Calculated properties

Within PBEsol ΔSCF on r2SCAN+rVV10 geometries, a surface Mo atom (bonded to 10 Mo, and to Al of the adsorbate; 0.1 Å below the adsorbate-free surface's top heavy atom) beside intact adsorbed AlCl3 on bare Mo(110) slab (0.89 nm⁻² coverage) (remark: its lab check passed, but had no case like this; at best metastable, as a reacted form is lower) is found to have a Mo 3d5/2 core-electron binding energy (CEBE) from EF on a scale anchored to one measured line of 227.41 eV and a Mo 3d5/2 BE shift from the substrate signal of -0.48 eV.
Within r2SCAN + Boltzmann transport with a constant mean free path, AlPdLu (P-62m) (r2SCAN-relaxed structure) (remark: this method missed its lab check; the bands' parts of the mean Hall coefficient nearly cancel, so unequal scattering could change even its sign; so anisotropic that a polycrystal's value can lie far from the mean) is found to have an ordinary RH (B ∥ a, B → 0, 295 K) of 0.696 ×10⁻¹⁰ m³/C, an ordinary Hall coefficient R0 in the low-field limit (T = 295 K, H ∥ c, negative for electrons) of 0.496 ×10⁻¹⁰ m³/C and a directional mean of the ordinary Hall coefficient for ωcτ ≪ 1 at 295 K (RH < 0 for electrons) of 0.629 ×10⁻¹⁰ m³/C.
Within HSE06 (partly with r2SCAN force constants) + T-matrix and Boltzmann transport, silicon vacancies in 4H-SiC (4H polytype, quasicubic silicon site, +2 charge state, defect density 1 × 10²⁰ cm⁻³, without phonon-electron scattering) (remark: the same calculation in r2SCAN missed its lab check on dopants that give free carriers; the defect's scattering is probably a little low; the change in the bonds probably reaches beyond the atoms calculated; rough, as its electronic state depends on the k-points; a lower structure may have been missed; this charge state may not be the stable one) is found to have a mean phonon-defect scattering rate τ⁻¹ at a frequency of 2 THz of 1.9 ns⁻¹, a mean phonon-defect scattering rate τ⁻¹ at a frequency of 3 THz of 10 ns⁻¹, a mean phonon-defect scattering rate τ⁻¹ at a frequency of 4 THz of 36 ns⁻¹, a mean phonon-defect scattering rate τ⁻¹ at a frequency of 6 THz of 200 ns⁻¹, a mean phonon-defect scattering rate τ⁻¹ at a frequency of 8 THz of 270 ns⁻¹ and a mean phonon-defect scattering rate τ⁻¹ at a frequency of 12 THz of 160 ns⁻¹.
the coincidence interface of Si-terminated NiSi2(111) with O-terminated α-quartz SiO2(0001) (7:4 surface unit cells, twist angle 19.1°, in-plane strain in SiO2 of 2.4% and 2.4%) was studied in r2SCAN+rVV10 (remark: the same calculation in r2SCAN missed its lab check; an idealized interface; a lower structure may exist; the partner has distorted; the bare oxygen-rich face may have a lower form), where its interfacial adhesion energy equals 5.18 J/m^2 and its work of separation with each face keeping its interfacial atoms equals 5.90 J/m^2.
Within transition-state theory on r2SCAN+rVV10, the reaction O-H* + Ru(tmm)(CO)3 → O-Ru(CO)3(tmm·H)* (Ru(tmm)(CO)3 = tricarbonyl(trimethylenemethane)ruthenium) at a full inhibitor layer of pivalic acid (bound by tBuCOOH + OH* → C5H9O2* + H2O; 2.8 per nm²), less one molecule per cell, on amorphous SiO2 with 4.1×10¹⁴ OH/cm² (1.45 nm² supercell, gas pressure 10 Pa) (remark: not checked against measurements; an unconfirmed saddle; one patch of a glass that a learned potential made; the slab has a lower form; with estimated vibrations) is found to have an Arrhenius activation energy at 250 °C, relative to the adsorbed state of 1.52 eV, a lg(A/s⁻¹) for the forward reaction of the adsorbed reactant, T = 250 °C of 12.8, a log k (base 10, k in s⁻¹) for the surface reaction from the adsorbed state at 250 °C of -1.8, a log10(k_−1/s⁻¹) for the reverse step at 250 °C of 1.2 and a log₁₀ of the forward reaction rate per surface site (s⁻¹) at 250 °C, back reaction ignored of -9.4.
the gas-phase ion-pair formation e⁻ + Htfac → CH3C(O)CHC(CF2)OH⁺ + F⁻ + e⁻ (parent molecule: trifluoroacetylacetone (enol)) was studied in r2SCAN-D4//ωB97X-D3(BJ) (remark: not checked against measurements), where its 0 K thermochemical limit for the reaction equals 9.47 eV.
Within r2SCAN meta-GGA, an O atom (bonded to 1 In, 1 Ga and 1 Zn; 3.93 Å from the defect) at an O vacancy holding one H (charge +1; as H on metal; the missing O was bonded to 1 Ga and 2 Zn; nearest metals Ga at 1.8 Å, Zn at 1.9 Å, Zn at 2.3 Å, Zn at 2.6 Å and Ga at 3.3 Å) in amorphous In-Ga-Zn oxide (In:Ga:Zn = 1:3:6) (remark: not checked against measurements; a learned potential made the glass; without the cell's charged background, about 0.2 eV higher per unit of positive charge; with the core hole its sign may differ) is found to have an initial-state O 1s core-level binding energy shift relative to the O average in the defect-free film of -0.25 eV and an O 1s binding energy shift without final-state effects, relative to the same atom in the absence of the defect of 0.09 eV.
Si on Zn's site next to a vacancy of Zn in wurtzite ZnO (P63mc) (charge +2, spin 1, about Cs symmetry, nucleus: Zn with 4 O at 1.94 to 2.00 Å, 2.0 Å from the atom with the most spin, mean of 2 alike, the lower in isotropic coupling's size of 2 such) was studied in HSE06 hybrid DFT, where its CQ(⁶⁷Zn) equals 16.0 MHz, its EFG asymmetry (Vxx − Vyy)/Vzz equals 0.32, its spin-up minus spin-down electron count in the atom's Voronoi cell equals 0.006 electrons, its s-orbital spin population in the atom's PAW sphere equals -0.005 electrons, its spin-up minus spin-down p occupation in the atom's PAW sphere equals -0.006 electrons and its d-projected spin magnetization within the atom's PAW sphere equals 0.017 electrons.
Within rev-vdW-DF2, C2H2 on O/Ru(0001) at an O precoverage of 3.9 atoms/nm² (surface cell area 1.02 nm²) (remark: this method missed its lab check on clean surfaces) is found to have a ΔE_ads (negative for stable adsorption) of -2.70 eV and a change in E_ads with respect to the pristine surface (positive = less strongly bound) of 0.52 eV.
Within transition-state theory on r2SCAN+rVV10, bis(cyclopentadienyl)dihydridomolybdenum adsorbed on a full inhibitor layer of acetylacetone (enol) (bound by Hacac + OH* → C5H7O2* + H2O; 3.6 per nm²) on amorphous Al2O3 with 7.2×10¹⁴ OH/cm² (1.11 nm² supercell, gas pressure 10 Pa) (remark: not checked against measurements; one patch of a glass that a learned potential made; the slab has a lower form; with estimated vibrations) is found to have a log10 of the equilibrium site occupancy (fraction of sites) by the intact molecule at 250 °C, neglecting reactions of -7.8.
The initial uptake of bis(2,4-dimethylpentadienyl)ruthenium with no inhibitor on bare cubic TaN(100), distorted versus amorphous SiO2 with 4.1 OH per nm² (precursor partial pressure 10 Pa) was studied in transition-state theory on optB88-vdW//r2SCAN+rVV10 (no better than guessing on published processes) (remark: r2SCAN+rVV10 missed its lab check on sticking probabilities; first steps on ideal surfaces, not a film's selectivity; one patch of a glass that a learned potential made; the limits are for a further step that takes 1 s or no time; the slab has a lower form; this approach missed its lab check on selectivity; uptake on SiO2 is rough; uptake on TaN(100) may be too high), where its log₁₀ of uptake rate on TaN(100) over SiO2 (lower limit, 150 °C) equals 0.0 and its upper limit of log10 of the uptake rate on TaN(100) over that on SiO2 at 150 °C equals 6.0.
Within transition-state theory on ωB97M-V//r2SCAN+rVV10, aniline adsorbed on GaN(0001) slab in which three of every four top gallium atoms carry OH and the fourth carries H2O (1.05 nm² supercell) (remark: not checked against measurements; the polar slab has an unscreened field; the slab has a lower form) is found to have an Ea(molecular desorption, 250 °C) in the Arrhenius rate law of 0.62 eV, a log10 k_des (k_des in s⁻¹) for desorption of the intact molecule at 150 °C of 10.1, a log10 k_des (k_des in s⁻¹) for desorption of the intact molecule at 250 °C of 11.5, a log10 k_des (k_des in s⁻¹) for desorption of the intact molecule at 350 °C of 12.5 and a log10 k_des (k_des in s⁻¹) for desorption of the intact molecule at 450 °C of 13.1.
the gas-phase ion-pair formation e⁻ + RuCp(dmpd) → Ru(dmpd)⁺ + Cp⁻ + e⁻ (dmpd: 2,4-dimethylpentadienyl) was studied in ωB97M-V//ωB97X-D3(BJ) (remark: not checked against measurements), where its 0 K thermochemical limit for the reaction equals 9.16 eV.
Within r2SCAN meta-GGA, an interstitial N atom next to substitutional Sb in Si (charge +1, Cs symmetry, atom: the defect's N, with 3 Si as neighbours) is found to have an ωE (stiffest axis, all other atoms clamped) of 797 cm⁻¹, an Einstein-oscillator wavenumber ν̃_E for one atom vibrating along its second-stiffest axis in an otherwise rigid lattice of 700 cm⁻¹ and a lowest vibrational wavenumber from the single-atom partial Hessian (all other atoms frozen) of 266 cm⁻¹.
Within r2SCAN+rVV10, tetragonal (P4mm) BaTiO3(001) sandwiched between short-circuited Ir(001) electrodes (16 cation planes thick, ending in TiO2 below and BaO above, fcc Ir strained to fit the film, abrupt single-domain model, polarized toward the top interface, planes counted from the interface that the polarization points away from) (remark: not checked against measurements) is found to have a DOS at the Fermi level in cation layer 13 of 0.00036 per eV per cation, a DOS at the Fermi level in cation layer 14 of 0.00013 per eV per cation, a DOS at the Fermi level in cation layer 15 of 0.0068 per eV per cation and a DOS at the Fermi level in cation layer 16 of 0.018 per eV per cation.
Within ωB97M-V/SMD//B3LYP-D4, the aqueous cleavage of the Ge-O bond of Ge(OH)F2-OGe(OH)3 (a cluster model of GeO2) by HF (3 further explicit waters, etchant at 1 mol/L, an alternative to the lowest path found, associative path) (remark: this method missed its lab check) is found to have a Gibbs free energy barrier at 25 °C (largest rise from the reactants or any preceding minimum) of 46.6 kJ/mol.
Within B2GP-PLYP-D3(BJ)//ωB97X-D3(BJ), the gas-phase dissociative ionization e⁻ + IrHF → IrF⁺ + H + 2 e⁻ (remark: not checked against measurements; a ground state's spin is unsure) is found to have a 0 K thermochemical limit for the reaction of 12.25 eV.
Within ωB97M-V//ωB97X-D3(BJ), the HfCl4···HOSiH2OSiH2OH reactant complex on the gas-phase pathway to Hf(OSiH2OSiH2OH)Cl3 + HCl (singlet; second reactant: a molecular model of a pair of neighbouring silanols; surface modeled: silica) (remark: not checked against measurements) is found to have an enthalpy relative to the separated reactants at 298 K of -128.0 kJ/mol.
Within CCSD(T)//ωB97X-D3(BJ), the gas-phase reaction SiCl4 + CH3CH(CH3)OH → SiCl3OCH(CH3)2 + HCl is found to have a 298 K reaction enthalpy of -37.1 kJ/mol.
Within HISS, nitrogen incorporated in place of oxygen in an amorphous oxide of In, Ga and Zn in the atomic ratio 5:1:3 (parent site O, CN = 3: Ga (1.85 Å), Zn (1.94 Å), Zn (1.95 Å)) (remark: a learned potential made the glass; not checked against measurements, and a related check on crystals missed; a single hole may be bound too weakly; one site in one model) is found to have a correlation energy U of 0.44 eV.
Within r2SCAN ΔSCF on r2SCAN+rVV10 geometries, a surface Hf atom (bonded to 6 O, and to N of the adsorbate; 1.1 Å below the adsorbate-free surface's top heavy atom) beside intact adsorbed NH3 on bare (-111) surface of monoclinic HfO2 (0.76 nm⁻² coverage) (remark: its lab check passed, but had no case like this; its calibration, in a metal, may not carry over; less sure for a transition metal in a compound) is found to have a Hf 4f7/2 core-level binding energy (CLBE, from the surface's pre-adsorption vacuum level, aligned to one measured peak) of 21.81 eV.
the gas-phase ion-pair formation e⁻ + PhNO2 → C6H4NO2⁺ (SMILES O=[N+]([O-])c1[c]cccc1) (rearranged) + H⁻ + e⁻ (parent molecule: nitrobenzene) was studied in CCSD(T)//ωB97X-D3(BJ) (remark: not checked against measurements), where its 0 K thermochemical limit for the reaction equals 11.81 eV.
Within ωB97M-V//ωB97X-D3(BJ), the gas-phase dissociative ionization e⁻ + HfCp2H2 → HfCp2H + H⁺ + 2 e⁻ (remark: not checked against measurements) is found to have a 0 K thermochemical limit for the reaction of 16.61 eV.
A Ga atom (bonded to 5 O; 3.12 Å from the defect) at interstitial H (charge -1; as a hydroxyl; nearest metals Ga at 2.5 Å, Ga at 2.5 Å, Ga at 2.5 Å, In at 2.5 Å and Ga at 3.1 Å) in amorphous In-Ga oxide (In:Ga = 1:1) was studied in r2SCAN meta-GGA (remark: not checked against measurements; a learned potential made the glass; metals trap two of the electrons, and in HSE06 such forms are almost never as stable as charge +1; includes a lasting rearrangement of the glass; without the cell's charged background, about 0.2 eV higher per unit of positive charge; with the core hole its sign may differ), where its initial-state Ga 1s core-level binding energy shift relative to the Ga average in the defect-free film equals 0.11 eV and its Ga 1s binding energy shift without final-state effects, relative to the same atom in the absence of the defect equals -0.04 eV.